First-principles data

With CCSD(T) with measured sublimation enthalpies and rev-vdW-DF2's formation energy of the solid, we obtain for the overall reaction TiCl4(g) + 4 SiH3N(CH3)2(g) = TiSi2(s) + 4 CH3NCH2(g) + 2 SiCl2(g) + 8 H2(g) a ΔH(298 K) of reaction of 7.37 eV.

With optB86b-vdW on r2SCAN geometries, we obtain for Cu migration by the vacancy mechanism in Nb4N3 (I4/mmm) (on Nb's site, paired with a vacancy of Nb) (remark: not checked against measurements) an Eb(solute–vacancy), with Eb > 0 for attraction of 0.19 eV.

Calculations on the reaction Sr* + F* + SiH4(g) → SrH* + SiH3F(g) at a top Sr atom (originally bonded to 7 F) on SrF2(111) surface (periodic surface cell, 1.29 nm² in area) with RPBE//r2SCAN+rVV10 (remark: not checked against measurements) yield an energy of reaction for ligand uptake of 1.33 eV.

Calculations on polar orthorhombic (Pca21) Hf0.5Zr0.5O2 with Mg on 3.12% of the cation sites and compensating vacancies on 1.56% of the O sites ((111) film at -3% biaxial strain, one quasi-random Zr16Hf15MgO63 cell, single domain, axis 1 the long one and 3 along the polarization as counted from fluorite) with DFT-r2SCAN (remark: not checked against measurements) yield a piezoelectric coefficient e33 of -1.95 C/m2, a piezoelectric coefficient e31 of -1.10 C/m2, a piezoelectric coefficient e32 of -1.82 C/m2, a piezoelectric coefficient e15 of -0.17 C/m2 and a piezoelectric coefficient e24 of 0.79 C/m2.

Calculations on the gas-phase ligand-exchange reaction WOCl4 + Zn(C2H5)2 → WO(C2H5)Cl3 + Zn(C2H5)Cl with PBE0-D3(BJ)//ωB97X-D3(BJ) (remark: not checked against measurements) yield a 298 K reaction enthalpy of -73.6 kJ mol⁻¹.

Calculations on the reaction N-H* + Ru(EtCp)(dmpd) → N-Ru(dmpd)* + EtCpH (Ru(EtCp)(dmpd) = (2,4-dimethylpentadienyl)(ethylcyclopentadienyl)ruthenium) at a full inhibitor layer of acetic acid (bound by AcOH + NH2* → C2H3O2* + NH3; 4.3 per nm²), less one molecule per cell, on amorphous Si3N4 with 4.3 NH2 and 4.3 NH per nm² (1.16 nm² cell) with optB88-vdW//r2SCAN+rVV10 (remark: not checked against measurements; a spectator ligand has slipped on or left its metal; its edge-sharing tetrahedra may be unusually reactive; one patch of a glass that a learned potential made; the slab has a lower form) yield a transition-state level, with the zero of energy at the separated reactants of 1.68 eV, a ΔE‡ (from the adsorbed state) of 2.94 eV, a ΔETS = ETS(with inhibitor) − ETS(without inhibitor), best site on each surface of 0.85 eV and a reaction energy from the separated reactants to the adsorbed products of 1.20 eV.

Calculations on the gas-phase dissociative ionization e⁻ + TeOBr2 → TeBr2⁺ + O + 2 e⁻ with B2GP-PLYP-D3(BJ)//ωB97X-D3(BJ) (remark: not checked against measurements) yield a 0 K thermochemical threshold energy of 12.07 eV.

With r2SCAN+rVV10, we obtain for SO2 adsorbed on bare NiSi(010), in the setting Pnma, whose b is the shortest axis (coverage 0.89 per nm², intact) (remark: not checked against measurements; the thin slab distorts; the surface is metastable, as it has a lower form) an adsorption energy E_ads (negative = exothermic) of -3.43 eV.

Calculations on the reaction O-H* + TiCl4 → O-TiCl3* + HCl at a full inhibitor layer of butanethiol (bound by BuSH + OH* → C4H9S* + H2O; 2.7 per nm²) on amorphous TiO2 film surface with an areal OH density of 4.1/nm² (1.46 nm² of surface per supercell) with HSE06-D3(BJ)//r2SCAN+rVV10 (remark: not checked against measurements; one patch of a glass that a learned potential made) yield a reaction energy from the separated reactants to the adsorbed products of -0.96 eV.

Calculations on a random O atom in amorphous In-Ga-Zn-O (In:Ga:Zn = 3:1:1) (non-defective) with r2SCAN with half a core hole (remark: such values missed their lab check; a learned potential made the glass) yield an O K-edge NEXAFS centroid variability between sites (1 SD, n = 32) of 0.31 eV, a mean O K-edge absorption centroid energy of the 8 O atoms bonded to 2 In and 1 Ga (window 528–548 eV, broadening 1 eV, energy scale calibrated to the measured peak of ZnO) of 538.70 eV, a mean O K-edge centroid energy for O bonded to 2 In, 1 Ga and 1 Zn (3 sites, 528–548 eV window, 1 eV broadening, calibrated against the experimental ZnO peak) of 538.88 eV, an intensity-weighted mean energy of O K-edge absorption in the 528–548 eV range, averaged over the 5 sites where the absorber bonds to 3 In, with spectra broadened by 1 eV and calibrated to the measured peak of ZnO of 538.25 eV, a mean O K-edge absorption centroid energy of the 7 O atoms bonded to 3 In and 1 Ga (window 528–548 eV, broadening 1 eV, energy scale calibrated to the measured peak of ZnO) of 538.66 eV and an intensity-weighted mean energy of O K-edge absorption in the 528–548 eV range, averaged over the 4 sites where the absorber bonds to 4 In, with spectra broadened by 1 eV and calibrated to the measured peak of ZnO of 538.42 eV.

Calculations on the reaction [Co(OH)(H2O)5]⁺(aq) ⇌ [Co(OH)2(H2O)4](aq) + H⁺(aq) with LC-ωPBE-D3(BJ)/SMD//B3LYP-D4 with no outer waters and a literature proton hydration energy (remark: the same calculation in ωB97M-V/SMD missed its lab check; the method's mean absolute error on like measurements is 4.1 log units) yield an ionisation constant pKa at 25 °C of 14.1.

With ωB97M-V//ωB97X-D3(BJ), we obtain for the gas-phase dissociation SnMeI3⁺ → SnMeI2⁺ + I (remark: not checked against measurements) a dissociation energy D_0 of 0.80 eV.

With PBEsol ΔSCF on HSE06 geometries, we obtain for a Si atom (bonded to 4 O at 1.60 to 1.68 Å; 0.4 Å into the amorphous SiO2 from the interface) in a stack of amorphous SiO2 film on a β-Ga2O3(001) substrate (remark: atoms' shifts narrowly missed their lab check; one small model of the interface; the frozen core made Si's shifts 12% too large in test molecules) a Si 2p CLS vs. mean BE inside a-SiO2 of -0.45 eV, a Si 2p BE shift due to initial-state effects, relative to the average BE inside the a-SiO2 layer of -0.05 eV and an electronic relaxation contribution to the Si 2p BE shift from the average over interior silicon atoms of the amorphous SiO2 of -0.40 eV.

With PBEsol on HSE06 geometries, we obtain for a fluorine interstitial adjacent to an aluminum dopant on a silicon site in low quartz (silicon dioxide) (charge state +1, total spin 1/2, approximate point group C1) (remark: a lower, rearranged state exists; HSE06, which gave the structure, may spread the hole too far) a net unpaired spin on all aluminum atoms combined of -0.01 electrons, a net unpaired spin on all fluorine atoms combined of 0.00 electrons, a net unpaired spin on all oxygen atoms combined of 1.02 electrons and a net unpaired spin on all silicon atoms combined of -0.01 electrons.

Calculations on Mo-site Ni in the (112)[1-10] symmetric tilt GB of MoSi2 (C11b) (areal solute density 4.89 atoms/nm²) with PBEsol + Landauer transport (remark: the same calculation in r2SCAN missed its lab check on pure metals' clean boundaries; the solute changed the boundary's structure; may not be converged; sensitive to the cell, as the crystal has few channels) yield a ΔγGB (specific resistance change from the clean GB) of 29.2 fΩ m², an area-normalized resistance of 42.9 fΩ m², a mean reflection coefficient for electrons of 86.1 % and an area-normalised Landauer conductance, G/A of 0.02008 ×10¹⁵ S/m².

Calculations on substitutional Ge_(1−x)Ga_x (Fd-3m, x = 3.12%, [Ga] = 1.4×10²¹ cm⁻³) (periodic dopants in charge state q = 0, undoped lattice parameters from r2SCAN, w/o SOC, CB edge taken as Ec(L)) with DFT-r2SCAN (remark: not checked against measurements) yield a hole–dopant scattering potential (rms matrix element × cell volume) for states 0.78 Å⁻¹ apart and 0.40 eV from the band edge of 72 eV Å³.

Calculations on substitutional ruthenium on an tantalum site in a-Ta2N (averaged over sites) with DFT-r2SCAN (remark: not checked against measurements; a learned potential made the glass; some hops differ from the host atom's; only 2 sites gave a value; sites were chosen for an easy hop of the host's atom) yield a solute–vacancy binding energy for an adjacent Ta vacancy (positive = attraction) of -0.11 eV and a relative activation energy for vacancy hopping vs Ta (barrier difference less binding) of -0.12 eV.

Calculations on ZrO2:Mg (3.12 cat%) in the monoclinic P21/c phase with compensating V_O on 1.56% of sites (film constrained in plane to the (001) net of the polar phase, biaxially strained by +1%, own lowest-energy orientation, alloy modeled by one Zr31MgO63 SQS) with DFT-r2SCAN (remark: not checked against measurements) yield an energy relative to the polar orthorhombic Pca2_1 film of -43.7 meV per formula unit.

With RPBE//r2SCAN+rVV10, we obtain for the reaction Zr(NMe2)3* + F* + Ga(NMe2)3(g) → Zr(NMe2)4* + GaF(NMe2)2(g) at a top Zr atom (originally bonded to already come out onto the surface, 6.4 Å from its site, and has 6 F) on fluorinated monoclinic ZrO2(-111) surface at a F coverage of 18.0 nm⁻² (for a reconstructed variant of the surface, lateral cell area 1.33 nm²) (remark: not checked against measurements; a state may be metastable; includes a rearrangement of the surface; the surface has many rebuilt forms, and lower ones may exist; the surface is metastable, as it has a lower form) an energy of reaction for ligand uptake of 1.90 eV.

With transition-state theory on r2SCAN+rVV10, we obtain for hexamethyldisilazane adsorbed on bare Mo(110) (1.12 nm² cell, gas at 10 Pa) a log10 of the equilibrium fractional coverage by the intact molecule at 250 °C, ignoring reactions of -4.9.

With HSE06 on r2SCAN geometries, we obtain for an O atom (bonded to 1 Ga and 3 Zn; 2.46 Å from the defect) at an O vacancy holding one H (charge -1; as H on metal; the missing O was bonded to 2 Ga and 2 Zn; nearest metals Ga at 1.3 Å, Zn at 1.8 Å, Zn at 2.0 Å, Zn at 3.1 Å and Ga at 3.6 Å) in amorphous In-Ga-Zn-O (In:Ga:Zn = 1:3:6) (remark: such values missed their lab check; a learned potential made the glass; metals trap two of the electrons, and in HSE06 such forms are almost never as stable as charge +1; includes a lasting rearrangement of the glass) a NQCC C_Q for ¹⁷O of 1.18 MHz.

Calculations on wurtzite ZnO with Li on 8.33% of the cation sites and Ga on 8.33% of the cation sites (stress-free, one quasi-random Zn40Li4Ga4O48 cell, uniform polarization reversal through the layered hexagonal structure) with DFT-r2SCAN (remark: not checked against measurements) yield a ferroelectric switching barrier of 81.9 meV per formula unit, an energy difference between the reversed and initial states at fixed dopant positions of 0.4 meV per formula unit and a ½ΔP on switching, c-axis component of 84.3 μC/cm2.

Calculations on the gas-phase dissociative electron attachment e⁻ + MoCl3(NMe2) → MoCl2(NMe2)⁻ + Cl with r2SCAN-D4//ωB97X-D3(BJ) (remark: not checked against measurements) yield a 0 K thermochemical threshold energy of 2.41 eV.

Calculations on the gas-phase dissociation iPrNH2 → NHiPr + H (parent molecule: isopropylamine) with r2SCAN-D4//ωB97X-D3(BJ) (remark: not checked against measurements) yield a dissociation energy at 0 K of 4.02 eV.